Simulation summary

| Crystal | Symmetry | System | Method | Single-crystal elastic constant C44 [GPa] | Poisson's ratio (Hill) | Polycrystalline P-wave velocity [km s⁻¹] | vt (polycrystal) [km s⁻¹] | Debye characteristic temperature from elastic data [K] |
|---|---|---|---|---|---|---|---|---|
| chalcopyrite LiGaTe2 | I-42d | - | PET-OMat-S (machine-learned potential) | 19.69 | 0.273 | 3.202 | 1.790 | 189.3 |
| CdZnGe2O6 | R3 | - | SevenNet-l3i5 (machine-learned potential) | 19.63 | 0.333 | 5.146 | 2.573 | 384.7 |
| C₆NbSi₅ | P3m1 | - | SevenNet-0 (machine-learned potential) | 80.14 | 0.290 | 9.412 | 5.122 | 763.0 |
| ordered PbZr₀.₅Ti₀.₅O₃ | P4/mmm | started as P4/mmm | SevenNet-l3i5 (machine-learned potential) | 69.08 | 0.293 | 5.824 | 3.151 | 437.6 |